DFT results

Formula, Symmetry, Case, Functional, Remark, Result
zinc blende ZnTe, -, "Te-site vacancy (V_Te), net spin 1 μB at charge +1 and 0 μB at charge 0", DD-r²SCAN, one charge is never the lowest (negative U); one vibration describes it poorly; such values missed their lab check, "1D effective phonon energy ħΩ, charge +1, +1/0 CCD 8 meV; mean number of phonons emitted (Huang–Rhys factor) on relaxing in charge state 0 from the charge +1 geometry 68; 1D effective phonon energy ħΩ, charge 0, +1/0 CCD 20 meV; full width at half maximum of the emission band at 0 K for electron capture at charge +1 0.12 eV"
anatase titanium(IV) oxide, -, "Zn incorporated on the Ti sublattice (Zn_Ti), net spin 1 μB at charge -1 and 0 μB at charge -2", DD-r²SCAN, one charge is never the lowest (negative U); such values missed their lab check, "1D effective phonon energy ħΩ, charge -1, -1/-2 CCD 38 meV; reorganization energy in charge state -2, from the optimized geometry of charge state -1 1.57 eV; mean number of phonons emitted (Huang–Rhys factor) on relaxing in charge state -2 from the charge -1 geometry 33; 1D effective phonon energy ħΩ, charge -2, -1/-2 CCD 44 meV; full width at half maximum of the emission band at 0 K for electron capture at charge -1 0.63 eV"
InGaZnO4, P2/m, "Al on Ga's site next to a vacancy of Zn, with its cations ordered, net spin 1 μB at charge -1 and 0 μB at charge -2", DFT-r2SCAN, one charge is never the lowest (negative U); such values missed their lab check, "1D effective phonon energy ħΩ, charge -1, -1/-2 CCD 29 meV; reorganization energy in charge state -2, from the optimized geometry of charge state -1 0.40 eV; mean number of phonons emitted (Huang–Rhys factor) on relaxing in charge state -2 from the charge -1 geometry 8.0; 1D effective phonon energy ħΩ, charge -2, -1/-2 CCD 33 meV; full width at half maximum of the emission band at 0 K for electron capture at charge -1 0.36 eV"
monoclinic hafnium(IV) oxide, -, "Lu–Lu defect pair (Lu_Hf–Lu_Hf), net spin 1 μB at charge -1 and 0 μB at charge -2, in a metastable form at charge -1", HISS, one charge is never the lowest (negative U); the pair isn't bound at some charges; such values missed their lab check, "1D effective phonon energy ħΩ, charge -1, -1/-2 CCD 25 meV; reorganization energy in charge state -2, from the optimized geometry of charge state -1 1.48 eV; mean number of phonons emitted (Huang–Rhys factor) on relaxing in charge state -2 from the charge -1 geometry 47; 1D effective phonon energy ħΩ, charge -2, -1/-2 CCD 28 meV; full width at half maximum of the emission band at 0 K for electron capture at charge -1 0.55 eV"